Simulation summary

At the HISS level, the (11-20) surface of LaCoPoO6 (P312) (10.4 Å film) shows an E_vac − E_VBM of 7.10 eV.
According to SG4, the pyrite-type lead dioxide(110) surface (5.7 Å film) has an E_vac − E_VBM of 6.39 eV.
At the LDA level, the CsPSSe2(110) surface (Immm) (22.7 Å film) shows an E_vac − E_VBM of 4.83 eV.
At the r2SCAN level, the (010) surface of Mg5CdS6 (C2/m) (16.6 Å film) shows an E_vac − E_VBM of 5.11 eV.
According to N12-SX, the In3Ga2P4Sb(11-20) surface (R3m) (4.1 Å film) has an E_vac − E_VBM of 5.65 eV.
At the r2SCAN+rVV10 level, an isolated sheet of δ-gallium selenide (P63mc) (1 layer) shows an E_vac − E_VBM of 6.08 eV. Experiment gives GaSe (phase not stated) an ionisation energy of 5.4 eV.
According to HISS, Po substituting for S in a sheet of Re2SSeTe2 (1 in 6) (remark: doubtful: the cell isn't fully relaxed) has an E_vac − E_VBM of 5.69 eV.
According to HSE06, the TiSi2C3(11-20) surface (P3m1) (7.8 Å film) has an E_vac − E_VBM of 5.01 eV.
At the MGGAC level, the CdZn3S2Te2(11-20) surface (P3m1) (4.1 Å film) shows an E_vac − E_VBM of 6.31 eV.
At the HSE06 level, a neutral Br vacancy (next to 2 Ge and 1 Pb) in a sheet of PbGe2Br6 (27-atom cell) shows an E_vac − E_VBM of 5.08 eV.
According to r2SCAN, the SrBe2PAs(100) surface (I4mm) (5.6 Å film) (remark: doubtful: the cells may differ in a second way, such as a distortion that only some of them made, so their differences needn't come from the stated change) has an E_vac − E_VBM of 3.91 eV.
According to SG4, the (100) surface of Pb3CdS4 (Imm2) (10.1 Å film) has an E_vac − E_VBM of 4.80 eV.
At the HSE12+SOC level, the (110) surface of RbAuC2 (P4/mmm) (6.3 Å film) shows an E_vac − E_VBM of 5.46 eV.
At the r2SCAN level, the (010) surface of Ge3O4 (Pbam) (12.5 Å film) shows an E_vac − E_VBM of 5.96 eV.
At the SOGGA level, the β-RbCrCl3(100) surface (12.0 Å film) (remark: not the ground state) shows an E_vac − E_VBM of 3.38 eV.
According to PBEsol, the (010) surface of Fe2Nb2O7 (C2/m) (4.0 Å film) has an E_vac − E_VBM of 5.16 eV.
At the sX-LDA level, the InAl4P3Sb2(11-20) surface (R3m) (6.2 Å film) shows an E_vac − E_VBM of 5.55 eV.
According to r2SCAN, the CsZnAs(11-20) surface (P-6m2) (6.3 Å film) has an E_vac − E_VBM of 3.54 eV.
At the HSE06+D3 level, an isolated sheet of TeAsI (P21/m) (4 layers) shows an E_vac − E_VBM of 5.75 eV.
According to HISS+SOC, the (11-20) surface of IrF3 (R-3c) (9.9 Å film) has an E_vac − E_VBM of 8.49 eV.
At the HSE06 level, the CsIF(110) surface (I4/mmm) (9.3 Å film) shows an E_vac − E_VBM of 5.94 eV.
According to r2SCAN+D3(BJ), an isolated sheet of Ga2Se5 (C2/m) (1 layer) has an E_vac − E_VBM of 5.63 eV.
At the HISS level, the K2HgTe2(010) surface (C2/m) (3.5 Å film) shows an E_vac − E_VBM of 5.17 eV.
According to PBEsol, the CsKZn2As2(11-20) surface (P-3m1) (10.5 Å film) has an E_vac − E_VBM of 3.61 eV.